First-principles data

According to DFT-r2SCAN, the H-H pair (H_i–H_i) in diamond-cubic germanium (at the measured lattice, charge 0, Cs symmetry, local vibrational mode: the 2nd highest of 4, mainly a rattling of the whole H2 molecule) (remark: the cell may be too small; less sure, as it changed much in a smaller cell) has a harm. freq. of 703 cm⁻¹ and a harmonic LVM frequency ω after D substitution of both H atoms in the defect of 500 cm⁻¹.

At the r²SCAN+rVV10 level, the band of the O-H stretch of weakly hydrogen-bonded OH bonded to Si (the lower in wavenumber of 2 such; one mode per cell) at the reacting site after the step Hf-O-H* + ZrCl4 → Hf-O-ZrCl3* + HCl (earlier: HfCl4 binds at O-H and loses Cl as HCl, then H2O replaces the grafted group's Cl with OH, releasing HCl (three times)) on hydroxylated (101) face of α-cristobalite SiO2 with 4.9 OH nm⁻² present as single silanols (in-plane cell area of 1.6 nm²) (remark: such values missed their lab check in r2SCAN+rVV10; the product may have lower forms) shows a harm. freq. of 3634 cm⁻¹ and a harmonic wavenumber ν̃ of the deuterated analogue (D instead of H) of 2646 cm⁻¹.

According to r²SCAN+rVV10, the band of the torsion of CH3 bonded to Si (mixed with the motion of the slab's own bonds; 2 modes per cell) at the reacting site after the step O-H* + SiMe3(NMe2) → O-SiMe3* + HNMe2 on hydroxylated MgO(111), with 13.1 bridging OH per nm² (in-plane cell area of 0.9 nm²) (remark: such values missed their lab check in r2SCAN+rVV10; the product may have lower forms; less sure, as it couples to atoms that were held) has an intensity-weighted harmonic frequency ΣI_iω_i/ΣI_i of 311 cm⁻¹.

According to r²SCAN+rVV10, the band of the antisymmetric N-H stretch of weakly hydrogen-bonded NH2 bonded to Si (2 modes per cell) at the reacting site after the step N-H* + Si(nPr)Cl3 → N-Si(nPr)Cl2* + HCl on β-Si3N4(0001) with 6.0 NH2/nm² and 6.0 NH/nm² (in-plane cell area of 1.5 nm²) (remark: such values missed their lab check in r2SCAN+rVV10; the product may have lower forms) has an intensity-weighted harmonic frequency ΣI_iω_i/ΣI_i of 3603 cm⁻¹ and a harmonic wavenumber ν̃ of the deuterated analogue (D instead of H) of 2656 cm⁻¹.

According to rev-vdW-DF2, the band of the symmetric C-H stretch of CH3 bonded to Si (3 modes per cell) at the reacting site after the step SiMe3(NMe2) → SiMe3* + NMe2* on bare monoclinic HfO2(-111) (1.3 nm² cell) (remark: such values missed their lab check in r2SCAN+rVV10; the product may have lower forms) has an intensity-weighted harmonic frequency ΣI_iω_i/ΣI_i of 2929 cm⁻¹.

According to r²SCAN+rVV10, the band of the bend of SiH bonded to three Si (2 modes per cell) at the reacting site after the step SiH2CH3* → SiH* + CH4(g) (at two bonded surface atoms (Si-SiH2CH3 and Si-H)) on Si(110) with adsorbed H covering the rest of the surface (in-plane cell area of 1.3 nm²) (remark: the product may have lower forms) has an intensity-weighted harmonic frequency ΣI_iω_i/ΣI_i of 630 cm⁻¹ and a harmonic wavenumber ν̃ of the deuterated analogue (D instead of H) of 469 cm⁻¹.

According to DFT-r2SCAN, the P-H pair (P_N–H_i) in wurtzite gallium mononitride (charge +1, Cs symmetry, local vibrational mode: the 6th highest of 6 found about its light atoms, mostly of atoms other than the defect's H, in a phonon gap) (remark: its lab check passed, but had no case like this; the structure may be metastable in r2SCAN) has a harm. freq. of 399 cm⁻¹ and a harmonic LVM frequency ω after D-for-H substitution at the defect of 394 cm⁻¹.

According to RPBE at r²SCAN's lattice, the N-vacancy pair (N_O–Va_In) in cubic diindium trioxide (charge +4, C1 symmetry, local vibrational mode: the 3rd highest of 6 found about its light atoms, mainly a stretch of O-N) (remark: its lab check passed, but had no case like this; further local modes may be missing) has a harm. freq. of 1001 cm⁻¹.

According to RPBE at r²SCAN's lattice, the Sc-C pair (Sc_Si–C_i) in 4H-carborundum [P63mc] (4H polytype, charge -1, Cs symmetry, local vibrational mode: the highest of 3, mainly a stretch of C-C) has a harm. freq. of 1471 cm⁻¹.

According to rev-vdW-DF2, the band of the in-plane vibration of H bonded to three Ru (4 modes per cell) at the reacting site after the step H2 → H* + H* (H2 dissociates at a bond to H) on clean (0001) surface of ruthenium (in-plane cell area of 1.0 nm²) (remark: such values missed their lab check in r2SCAN+rVV10; the product may have lower forms) has an intensity-weighted harmonic frequency ΣI_iω_i/ΣI_i of 773 cm⁻¹.

At the DFT-r2SCAN level, the H interstitial (H_i) in zinc-blende indium monophosphide [F-43m] (charge +1, C3v symmetry, local vibrational mode: the 4th highest of 4 found about its light atoms, mostly of atoms other than the defect's H, in a phonon gap) (remark: its lab check passed, but had no case like this; further local modes may be missing) shows a harm. freq. of 228 cm⁻¹ and a harmonic LVM frequency ω after D-for-H substitution at the defect of 226 cm⁻¹.

According to DFT-r2SCAN, C on O's site next to interstitial H in α-Al2O3 [R-3c] (charge +3, C1 symmetry, local vibrational mode: the highest of 4, mainly a stretch of C-H) has a harm. freq. of 3317 cm⁻¹, a harmonic LVM frequency ω after D-for-H substitution at the defect of 2427 cm⁻¹ and a harmonic wavenumber ν̃ with the defect's carbon-12 atom replaced by carbon-13 of 3308 cm⁻¹.